DFT results

[DFT-HSE06] hexagonal CoGeMn (P6̄2m, #189) (remark: doubtful: it includes the strain energy of another functional's geometry): formation energy = -0.17 eV per atom
[sX-LDA] monoclinic MnPtSe₄ (C2/m, #12) (remark: not the ground state): theoretical band-gap energy = 0.00 eV
[DFT-r2SCAN] C15 Ir₂Sc, neutral iridium-site vacancy, 24-atom simulation cell, Ir-rich chemical potentials: defect formation enthalpy ΔHf = 2.06 eV
[sX-LDA] CsBeF3 (P212121): theoretical direct gap Eg,dir = 9.020 eV
[r2SCAN0] monoclinic ordered Ba₀.₂₅Sr₀.₇₅CdSbBr (Pm, #6) (remark: doubtful: it includes the strain energy of another functional's geometry): alloy formation enthalpy from the R3̄m parent compounds SrCdSbBr and BaCdSbBr = -0.789 meV atom⁻¹
[DFT-r2SCAN] tetragonal BiInPt₂Ti₂ (I4̄2d, #122): formation energy = -0.73 eV per atom
[DFT-PBEsol] (100)-oriented orthorhombic perovskite CaHfS₃ surface, 10.4 Å thick layer: conduction band minimum below the vacuum level = 4.36 eV
[vdW-DF] PtNi2Ga (I-4m2), neutral Ga-on-Pt antisite, 32-atom cell: density of states within about 0.4 eV of the Fermi energy = 0.975 states/eV per atom